1. ThCu3 (space group P63/mmc): r²SCAN theoretical density 9.83 g/cm³, ΔE vs. competing phases 76 meV/atom, crystal binding energy relative to isolated atoms 4.49 eV atom⁻¹, density of states at the Fermi level 0.48 per eV per atom
2. Sc2N (space group R-3m): r²SCAN theoretical density 3.60 g/cm³, ΔE vs. competing phases 49 meV/atom, crystal binding energy relative to isolated atoms 5.70 eV atom⁻¹, density of states at the Fermi level 0.74 per eV per atom
3. CaCuCd2 (space group Cmcm, no. 63): r²SCAN theoretical density 6.40 g/cm³, ΔE vs. competing phases 22 meV/atom, crystal binding energy relative to isolated atoms 2.29 eV atom⁻¹, density of states at the Fermi level 0.40 per eV per atom
4. TbTiO3F (space group P21/c, no. 14): r²SCAN theoretical density 6.35 g/cm³, ΔE vs. competing phases 11 meV/atom